{"formula": "Dy₄BaRaO₈", "sg": "Pmc2₁, #26", "xc": "PBE0", "remark": "4f moments left out", "net spin moment [Bohr magnetons per atom]": 0.00}
{"formula": "NaP4N7", "sg": "C2/c", "case": "temperature: 300", "xc": "HSE06 hybrid DFT", "component of the lattice thermal conductivity tensor along c at 300 K (DFT-HSE06, BTE) [W/m·K]": 28.74}